Calculated properties

Q: What does PBEsol give for trigonal Zr₃CrIn₂C₂ (#156)?
A: The formation energy per atom is -0.55 eV atom⁻¹.

Q: What does LDA give for rhombohedral Cr₂InTaO₆ (#146) (remark: doubtful: it includes the strain energy of another functional's geometry)?
A: The formation energy per atom is -2.11 eV atom⁻¹.

Q: What does r2SCAN give for rhombohedral BaCa₂Cu₂Ga₂ (#166)?
A: The formation energy per atom is -0.28 eV atom⁻¹.

Q: What does PBEsol give for tetragonal PbHgSTe (#119)?
A: The formation energy per atom is -0.18 eV atom⁻¹.

Q: What does rVV10 give for trigonal ZnBiP (#156)?
A: The formation energy per atom is 0.11 eV atom⁻¹.

Q: What does LDA give for tetragonal Sc₅Ir₄Pd (#123) (remark: doubtful: it includes the strain energy of another functional's geometry)?
A: The formation energy per atom is -1.04 eV atom⁻¹.

Task: estimate the rev-vdW-DF2 result for trigonal PtZrSnSe₆ (#162).
Answer: formation energy per atom -0.67 eV atom⁻¹

Q: What does WC give for AgAl2AsSe2 (I-4m2)?
A: The formation energy per atom is -0.52 eV atom⁻¹.